{"compound": "TiCrCN", "space_group": "Cm", "system": "[001]–[010] shear strain: +1.2%", "method": "GGA-PBEsol", "density of states within about 0.4 eV of the Fermi level [states/eV per atom]": 0.401, "largest spin moment on one atom [μB]": 1.718, "energy relative to the unstrained cell [meV/atom]": 0.795, "shear stress [GPa]": 2.381}
{"compound": "rhombohedral elemental bismuth", "space_group": "R-3m", "method": "GGA-PBEsol", "remark": "doubtful: the k-mesh, or the interpolation on it, may be too coarse", "density of states within about 0.4 eV of the Fermi level [states/eV per atom]": 0.214}
{"compound": "ordered Ta0.25Nb0.75Se2", "space_group": "P2/m", "system": "+1.5% [100] uniaxial strain", "method": "GGA-PBE", "density of states within about 0.4 eV of the Fermi level [states/eV per atom]": 0.638}
{"compound": "Pb3Si5C4", "space_group": "P3m1", "system": "at 12 GPa", "method": "GGA-PBEsol", "density of states within about 0.4 eV of the Fermi level [states/eV per atom]": 0.200}
{"compound": "NiMg2", "space_group": "P6_222", "system": "P = 20 GPa", "method": "WC", "density of states within about 0.4 eV of the Fermi level [states/eV per atom]": 0.423}
{"compound": "InSn5Cu3Au3", "space_group": "P3m1", "method": "LAK", "density of states within about 0.4 eV of the Fermi level [states/eV per atom]": 0.313}
{"compound": "TaMo3S8", "space_group": "P-6m2", "system": "+4.5% biaxial strain in the (0001) plane, other dimensions held", "method": "r²SCAN", "density of states within about 0.4 eV of the Fermi level [states/eV per atom]": 0.191}
{"compound": "HfCo4Al8", "space_group": "I4/mmm", "method": "GGA-PBEsol", "density of states within about 0.4 eV of the Fermi level [states/eV per atom]": 0.629}
{"compound": "Zr2Ba3S4Te3", "space_group": "I4mm", "system": "P = 6 GPa", "method": "GGA-PBE", "density of states within about 0.4 eV of the Fermi level [states/eV per atom]": 0.155}
{"compound": "V3Nb2HfN6", "space_group": "P3m1", "method": "BLYP", "density of states within about 0.4 eV of the Fermi level [states/eV per atom]": 0.392}
{"compound": "In2Ag9Au", "space_group": "P4/mmm", "system": "ε_biax = -1.2% in the (100) plane", "method": "LDA", "remark": "doubtful", "density of states within about 0.4 eV of the Fermi level [states/eV per atom]": 0.256}
{"compound": "NbTiHfN3", "space_group": "P-3m1", "system": "+3% [0001] uniaxial strain", "method": "vdW-DF-cx", "density of states within about 0.4 eV of the Fermi level [states/eV per atom]": 0.405}